First-principles data

| compound | space group | case | theory | remark | result |
|---|---|---|---|---|---|
| orthorhombic Ba2SrZr3O9 | Cmmm | - | GGA-PBEsol | - | ΔE_f -3.40 eV/atom |
| K2PbSnBr6 | P4/mmm | at 0.5 GPa | GGA-PBE | - | hole effective mass m_h* harmonically averaged over directions 0.097 mₑ |
| orthorhombic SnPbHf2O6 | Amm2 | - | LDA | - | mean atomic volume 13.7 Å^3/atom |
| trigonal ScYN2 | P3m1 | - | MACE-MPA-0 (machine-learned potential) | doubtful; without LO-TO splitting | highest-frequency Γ mode without LO–TO splitting 507 cm⁻¹ |
| tetragonal ordered Hf0.5Zr0.5N | P4/mmm | - | vdW-DF | - | lowest zone-centre optic mode frequency (negative when imaginary) 162.9 cm⁻¹ |
| hexagonal TaMoS4 | P-6m2 | - | PBE+D3(BJ) | - | lattice parameter a 3.227 Å; c-axis lattice parameter 12.00 Å; crystal density 6.213 g/cm3; average nearest-neighbor distance 2.433 Å |
| orthorhombic Sn2GePb5 | Pmm2 | - | GGA-PBE | doubtful: it includes the strain energy of another functional's geometry | ΔE_f 0.23 eV/atom |
| rhombohedral ordered GeSe0.5Te0.5 | R-3m | pressure: 1.5 GPa | GGA-PBE | - | mean atomic volume 24.2 Å^3/atom |
| rhombohedral FePtNi2 | R-3m | - | GGA-PBEsol | - | ΔE_f 0.00 eV/atom |
| orthorhombic TaW2 | Fmmm | under uniaxial strain of +0.75% in the [010] direction | PET-OMAD-S (machine-learned potential) | - | E(ε) − E(0) 0.617 meV atom⁻¹; applied uniaxial stress (σ > 0 for tension) 1.697 GPa |
| monoclinic WTiO4 | P2_1/c | - | GGA-PBE | - | mean atomic volume 11.2 Å^3/atom |
| Sn2HfTiO6 | I4mm | - | GGA-PBE | - | calculated lowest direct bandgap 2.188 eV |
| tetragonal Cu4CdCaSn2S8 | P-42m | - | PET-OMat-S (machine-learned potential) | without LO-TO splitting | highest-frequency Γ mode without LO–TO splitting 340 cm⁻¹ |
| hexagonal ThRh2 | P6_3/mmc | pressure: 3 GPa | GGA-PBEsol | - | lowest zone-centre optic mode frequency (negative when imaginary) 65.79 cm⁻¹ |
| orthorhombic TiV2NbSi8 | Pmm2 | (001) plane strained biaxially by +2% | LAK | - | density of states N(E) averaged over approximately E_F ± 0.4 eV 0.469 states/eV per atom |
| orthorhombic ordered CdS0.5Se0.5 | I2_12_12_1 | +2% equibiaxial strain in (001), other strain components zero | r²SCAN | - | conduction-band effective mass 0.11 mₑ |